Compound & Symmetry & System & Functional & Result & experiment \\
\hline
HgIBr & Pmmn & - & r2SCAN+D3 & mass density 6.14 g cm⁻³; ΔE vs. competing phases 22 meV/atom & - \\
Ba2MnIF5 & C2/m & - & DFT (r2SCAN) & mass density 4.87 g cm⁻³; ΔE vs. competing phases 67 meV/atom; cohesive energy per atom 4.80 eV per atom & - \\
LiTlO2 & I41/amd & - & DFT (r2SCAN) & mass density 8.42 g cm⁻³ & - \\
CsKSnI6 & P3 & - & r2SCAN+rVV10 & mass density 4.45 g cm⁻³; ΔE vs. competing phases 51 meV/atom; cohesive energy per atom 2.50 eV per atom & - \\
K2BiNbO6 & Amm2 & - & DFT (r2SCAN) & mass density 5.71 g cm⁻³; ΔE vs. competing phases 42 meV/atom; cohesive energy per atom 4.74 eV per atom & - \\
BeSiTe3 & C2/m & - & r2SCAN+rVV10 & mass density 4.47 g cm⁻³; ΔE vs. competing phases 68 meV/atom; cohesive energy per atom 3.39 eV per atom & - \\
U2ReOs & Pmm2 & - & DFT (r2SCAN) & mass density 19.51 g cm⁻³; cohesive energy per atom 6.63 eV per atom; DOS at the Fermi level 0.887 per eV per atom & - \\
Mn5Ga4Al & P4/mmm & - & DFT (r2SCAN) & mass density 6.85 g cm⁻³; ΔE vs. competing phases 1 meV/atom; cohesive energy per atom 3.36 eV per atom; DOS at the Fermi level 0.34 per eV per atom & - \\
Pb2ZnWO6 & Pmn21 & - & DFT (r2SCAN) & mass density 9.05 g cm⁻³; ΔE vs. competing phases 30 meV/atom; cohesive energy per atom 5.01 eV per atom & - \\
Na7Re2N7 & P1 & - & DFT (r2SCAN) & mass density 3.93 g cm⁻³; ΔE vs. competing phases 28 meV/atom; cohesive energy per atom 3.92 eV per atom & - \\
ScMn6Ga4Sn2 & P6/mmm & - & DFT (r2SCAN) & mass density 6.92 g cm⁻³; ΔE vs. competing phases 32 meV/atom; cohesive energy per atom 3.41 eV per atom; DOS at the Fermi level 0.53 per eV per atom & - \\
AgMnCl3 & R3c & - & r2SCAN+rVV10 & mass density 4.14 g cm⁻³; ΔE vs. competing phases 15 meV/atom; cohesive energy per atom 3.37 eV per atom & - \\
Tl2CaO4 & Cmcm & - & DFT (r2SCAN) & mass density 8.78 g cm⁻³; ΔE vs. competing phases -1 meV/atom; cohesive energy per atom 4.01 eV per atom & - \\
ZrReTc & R3m & - & DFT (r2SCAN) & mass density 12.09 g cm⁻³; cohesive energy per atom 6.85 eV per atom; DOS at the Fermi level 1.14 per eV per atom & - \\
cubic Li3Bi & - & - & r2SCAN+rVV10 & mass density 5.13 g cm⁻³; ΔE vs. competing phases -73 meV/atom; cohesive energy per atom 2.47 eV per atom & density = 5.03 g/cm³ (X-ray density) \\
NiMnO2 & R-3m & - & DFT (r2SCAN) & mass density 6.18 g cm⁻³; ΔE vs. competing phases 74 meV/atom; cohesive energy per atom 4.93 eV per atom & - \\
type-d KCuF3 & - & - & DFT (r2SCAN) & mass density 4.00 g cm⁻³; ΔE vs. competing phases -32 meV/atom; cohesive energy per atom 3.87 eV per atom & - \\
Rb2CuInBr6 & R3 & - & r2SCAN+rVV10 & mass density 4.39 g cm⁻³; ΔE vs. competing phases 33 meV/atom; cohesive energy per atom 3.01 eV per atom & - \\
Ti3VNi3 & P-6m2 & - & DFT (r2SCAN) & mass density 6.60 g cm⁻³; ΔE vs. competing phases 77 meV/atom; cohesive energy per atom 4.94 eV per atom; DOS at the Fermi level 0.83 per eV per atom & - \\
K3SbTe4 & I-43m & - & DFT (r2SCAN) & mass density 3.96 g cm⁻³; ΔE vs. competing phases 17 meV/atom; cohesive energy per atom 2.60 eV per atom & - \\
O1-NiO2 & - & - & r2SCAN+rVV10 & mass density 5.22 g cm⁻³; cohesive energy per atom 4.46 eV per atom & - \\
LaCd4Bi4 & C2/m & - & DFT (r2SCAN) & mass density 7.77 g cm⁻³; ΔE vs. competing phases 57 meV/atom; cohesive energy per atom 2.17 eV per atom; DOS at the Fermi level 0.30 per eV per atom & - \\
Nb2Ru3SnGe & R3m & - & DFT (r2SCAN) & mass density 9.66 g cm⁻³; ΔE vs. competing phases 26 meV/atom; cohesive energy per atom 5.95 eV per atom & - \\
Cs2HfF6 & C2/c & - & DFT (r2SCAN) & mass density 5.82 g cm⁻³; cohesive energy per atom 5.12 eV per atom & - \\
TlMgIBr2 & Pnma & - & r2SCAN+rVV10 & mass density 5.65 g cm⁻³; ΔE vs. competing phases 44 meV/atom; cohesive energy per atom 2.99 eV per atom & - \\
K2ThBi2 & R-3m & - & r2SCAN+rVV10 & mass density 6.03 g cm⁻³; ΔE vs. competing phases 193 meV/atom; cohesive energy per atom 3.12 eV per atom & - \\
Rb2TlGaF6 & P21/c & NSP calculation & DFT (r2SCAN) & mass density 5.13 g cm⁻³; cohesive energy per atom 3.98 eV per atom & - \\
GdRu2Si2 & I4/mmm & - & DFT (r2SCAN) & mass density 8.25 g cm⁻³; ΔE vs. competing phases -170 meV/atom; cohesive energy per atom 6.13 eV per atom; DOS at the Fermi level 0.46 per eV per atom & - \\
Li2AlCrO4 & R-3m & - & r2SCAN+U & mass density 3.87 g cm⁻³; ΔE vs. competing phases 40 meV/atom & - \\
K2Co2O5 & R-3m & - & r2SCAN+U & mass density 3.19 g cm⁻³ & - \\
ZrTaIr2 & Cmcm & - & DFT (PBE) & mass density 15.29 g cm⁻³; ΔE vs. competing phases 40 meV/atom; cohesive energy per atom 7.95 eV per atom; DOS at the Fermi level 0.84 per eV per atom & - \\
LuCoZnGa4 & Pmm2 & - & DFT (r2SCAN) & mass density 8.43 g cm⁻³; ΔE vs. competing phases 11 meV/atom; cohesive energy per atom 3.52 eV per atom; DOS at the Fermi level 0.32 per eV per atom & - \\